Calculated properties

Crystal  Symmetry  Case  Theory  Remark  Result  measured
CsUAgSe3  Cmcm  neutral U vacancy, 36-atom cell  DFT-PBEsol  -  electronic DOS in a window of about ±0.4 eV centered on the Fermi energy 0.689 states/eV per atom; spin polarisation in the vicinity of the Fermi level 92.87 %; net magnetic moment of the simulation cell (spin only) 6 μB; maximum spin magnetic moment on a single atom 1.688 μB  -
tetragonal CuPtMg4(100) slab  No. 97  thickness t = 6.4 Å  DFT (r2SCAN)  -  electron work function 3.23 eV  -
Zn2WMoN4  P-6m2  -  HISS  -  calculated energy band gap 1.20 eV  -
TiSnTaSe6  P3m1  Pb substituting for Sn, 1 in 4  HSE06+D3(BJ)  -  electronic DOS in a window of about ±0.4 eV centered on the Fermi energy 0.223 states/eV per atom  -
Zn2Ba3Ge4  -  film, in (110) orientation,, thickness: approx. 8 Å, indexing: ordered cell, substitution: Hg for outermost Zn  hybrid DFT (HSE06)  -  electron work function 3.01 eV  -
LiSr4Ta2NbO12  I4/mmm  -  MACE-MPA-0 (machine-learned potential)  doubtful: the cell and its end members may not have kept one structure  mixing energy relative to LiSr4Ta3O12 and LiSr4Nb3O12 in the Im-3m structure -0.300 meV per atom  -
monoclinic TiZrHfS6  No. 8  2D sheet, N = 2 layers  rVV10  -  calculated energy band gap 0.61 eV  -
trigonal Zn3MgS2Te2  No. 156  neutral Mg vacancy (next to 1 S and 3 Te), 48 atoms per supercell  DFT (r2SCAN)  -  mean outward displacement of first-shell atoms from the defect site -0.252 Å; largest atomic shift in the host crystal 0.321 Å  -
tetragonal GaCd2AgO4(100) slab  No. 121  thickness t = 7.7 Å  hybrid DFT (HSE06)  doubtful: it includes the strain energy of another functional's geometry  γ_surf 1.15 J m-2  -
MnTa2F12  P-1  -  DFT (LDA)  doubtful: it includes the strain energy of another functional's geometry  formation energy -3.35 eV atom⁻¹  -
tetragonal UOSe (uranium oxide selenide)  No. 129  -  LDA+U+SOC  -  maximum spin magnetic moment on a single atom 1.485 μB; largest absolute orbital contribution to an atom's magnetic moment 3.523 μB  ordered moment 2.2 μB (tetragonal, for U, neutron diffraction)
orthorhombic RbCsH2  No. 65  neutral Rb vacancy, 32-atom supercell at +1.2% (110) epitaxial strain  DFT-PBEsol  -  mean outward displacement of first-shell atoms from the defect site 0.156 Å; largest atomic shift in the host crystal 0.365 Å  -